* α-cristobalite SiO₂(101) terminated by 4.9 non-geminal single silanol groups per nm², reaction O-Zr(C5H5)(NMe2)2* + O3 → O-Zr(C5H5)(NMe2)(NMeCH2-OOOH)* (oxidant's insertion; following O-H* + ZrCp(NMe2)3 → O-Zr(C5H5)(NMe2)2* + HNMe2; the grafted Zr is bonded to one O of the surface), 1.63 nm² cell: HSE06-D3(BJ)//r2SCAN+rVV10 (remark: not checked against measurements) reaction energy ΔE, separated reactants → product -2.69 eV
* gas-phase ligand exchange Ni(CH2CHCH2)Cp + Al(C2H5)3 → Ni(C2H5)Cp + Al(CH2CHCH2)(C2H5)2: PBE0-D3(BJ)//ωB97X-D3(BJ) (remark: not checked against measurements; spin-contaminated) TS enthalpy at 298 K relative to separated reactants (singlet pathway, step 1 of 2) 20.8 kJ/mol
* bare (0001)-oriented Ru, band of the skeletal bend at CH bonded to two C, Pt and Ru (the lower in wavenumber of 2 such; one mode per cell) at the reacting site after the step Pt(MeCp)Me3 → C9H15Pt* + H* (Pt(MeCp)Me3 dissociates at a C-H bond of the ring's methyl), 1.0 nm² cell: r2SCAN+rVV10 (remark: such values missed their lab check in r2SCAN+rVV10; the product may have lower forms) vibrational frequency in the harmonic approximation 463 cm-1, harmonic wavenumber after deuteration (H → D) 448 cm-1
* [V(C₂H₆O₇P₂)(H₂O)₄]⁺ cation in water, octahedral, triplet, ligand bound by 2 phosphoryl O, protonated at alcohol O and phosphoryl O ×2; ligand, in any protonation state: 1-hydroxyethane-1,1-diphosphonate: B3LYP-D4/C-PCM with no outer waters O–H bond length for the most positively charged H 0.972 Å, E_ZPE 548.4 kJ/mol, CN_V 6
* gaseous IrClBr, name: bromochloroiridium: binary-encounter-Bethe (BEB) theory on G0W0 levels//ωB97X-D3(BJ) (remark: not checked against measurements) total electron-impact ionization cross section at 10 eV 0.0147 Å², total electron-impact ionization cross section at 12 eV 0.527 Å², total electron-impact ionization cross section at 15 eV 2.61 Å², total electron-impact ionization cross section at 20 eV 6.01 Å², total electron-impact ionization cross section at 30 eV 10.1 Å², total electron-impact ionization cross section at 50 eV 13.1 Å²
* zinc-blende gallium arsenide, Hᵢ-O_As pair, charge 0, C3v symmetry, local vibrational mode: the highest of 4, mainly a stretch of Ga-H: r2SCAN meta-GGA (remark: the cell may be too small) single-mode anharmonic fundamental ν_01 2026 cm-1, anharmonic first-overtone frequency 3985 cm-1, anharmonically corrected fundamental band position after H-to-D exchange 1455 cm-1, anharmonicity-corrected H/D isotopic wavenumber ratio 1.393, relative anharmonic correction to the harmonic frequency -3.0 %
* low-density a-InGaZnO₄ (ρ = 4.75 g/cm³), O atom (neighbours Ga at 2.01 Å (which has 4 O), Zn at 2.05 Å (4 O), Zn at 2.06 Å (4 O), In at 2.23 Å (6 O); 2.28 Å from the defect) at an O vacancy (charge +2; the missing O was bonded to 2 Ga and 2 Zn; nearest metals Ga at 1.7 Å, Zn at 2.1 Å, Ga at 2.5 Å, Zn at 2.7 Å and Ga at 3.1 Å): LAK with a full core hole on r2SCAN geometries (remark: such values missed their lab check; a learned potential made the glass; includes a lasting rearrangement of the glass) defect-induced shift of the same atom's O K-edge onset 0.41 eV, change in oxygen K-edge X-ray absorption centroid energy from that of the same atom without the defect -0.40 eV
* Ta (tantalum) (space group Im-3m), Ga_Ta defect: PBEsol on r2SCAN geometries (remark: not checked against measurements) solution energy of Ga relative to bulk Ga -0.19 eV
* amorphous indium gallium zinc oxide (In:Ga:Zn = 2:3:1 in atomic ratio) with interstitial oxygen, at a site where it rests at charge 0 as a peroxide ion, with O bonded to Ga at 2.09 Å, In at 2.26 Å, In at 2.42 Å, and O bonded to In at 2.18 Å, In at 2.28 Å, Fermi level at the conduction band minimum, against ½O2: HSE06 hybrid DFT (remark: a learned potential made the glass; not checked against measurements, and a related check on crystals missed; one site in one model; includes a lasting rearrangement of the glass) formation energy at charge -2 -1.52 eV
* reaction Ni(CH2CHCH2)(Cp)* → Ni(CH2CHCH2)* + (Cp)* on Ni/Si-terminated NiSi(111) precovered with 7.8 Ni per nm², 1.16 nm² cell: r2SCAN+rVV10//rev-vdW-DF2 (remark: the same calculation in rev-vdW-DF2 missed its lab check on clean surfaces' barriers; the clean surface was searched harder than the layer; only an estimate, as no saddle converged; it binds differently on the clean surface; the clean surface's value is doubtful) coverage-induced shift of the transition-state energy from its clean-surface value, both relative to the gas phase -2.40 eV
* Pd₂Si (palladium silicide) (space group P-62m), Cr_Pd defect, the lowest of the inequivalent sites: r2SCAN meta-GGA (remark: not checked against measurements) Cr impurity formation energy, referenced to bulk Cr and bulk Pd 0.89 eV
* Ge at the metal/ceramic-type coincidence boundary joining Cu(111) to the Si-terminated (111) face of 3C-SiC, one solute atom per 0.72 nm², matched at 13:9 surface cells, rotated by 13.9°, SiC strained by -1.4% and -1.4%: r2SCAN meta-GGA (remark: not checked against measurements; an idealized interface, with no sites tried inside the SiC; the conductor would break within itself first) free-surface segregation energy in copper, solute on the Cu fracture surface, referenced to a bulk substitutional site (negative if bound) -0.83 eV